Crystal  Symmetry  System  Theory  Remark  Result
trigonal TaW2MoP4  P3m1  -  r2SCAN+SOC  -  near-Fermi-level density of states (DOS, window half-width ≈ 0.4 eV) 0.398 states/eV per atom
rhombohedral Bi2Se2Te  R3m  sheet, 2L  HISS  doubtful  conduction band minimum below the vacuum level 4.43 eV
NiAs-type BaO  P63/mmc  (11-20)-oriented surface, 3.7 Å thick  MACE-MPA-0 (machine-learned potential)  -  surface energy per unit area 0.27 J/m2
LaRh2Zn5  Immm  -  PBEsol  -  volume 16.9 Å³/atom
tetragonal Sr2Mg4Sn3Bi  P-4m2  -  r2SCAN  -  near-Fermi-level density of states (DOS, window half-width ≈ 0.4 eV) 0.142 states/eV per atom
tetragonal Sc9ZrAl2  P4/mmm  Ga_Al center, on 1 of 4 sublattice sites  r2SCAN  -  near-Fermi-level density of states (DOS, window half-width ≈ 0.4 eV) 1.253 states/eV per atom
hexagonal Pt2Te  P63/mmc  -  r2SCAN+SOC  -  near-Fermi-level density of states (DOS, window half-width ≈ 0.4 eV) 0.459 states/eV per atom
orthorhombic HfZr5In6  Immm  (001)-oriented surface, 19.8 Å thick  r2SCAN  -  near-Fermi-level density of states (DOS, window half-width ≈ 0.2 eV) 0.680 states/eV per atom
PbO2  Pnma  -  AM05  -  near-Fermi-level density of states (DOS, window half-width ≈ 0.4 eV) 0.566 states/eV per atom
VCr2  I4/mmm  (001) surface, 4.3 Å film  PBEsol  doubtful  average distance from each atom to its closest neighbor 2.439 Å; z_max − z_min of the slab's atomic positions 2.732 Å; minimum interatomic distance 2.439 Å
monoclinic ordered AlAs0.5Sb0.5  Cm  Vac_Al (q = 0) center (next to 1 Al, 2 As and 4 Sb), 32-atom simulation cell  HSE06  -  near-Fermi-level density of states (DOS, window half-width ≈ 0.4 eV) 0.265 states/eV per atom
Ti2Co3Al  Cmmm  (100) surface, 6.2 Å film  r2SCAN+rVV10  doubtful: it includes the strain energy of another functional's geometry  surface energy per unit area 2.67 J/m2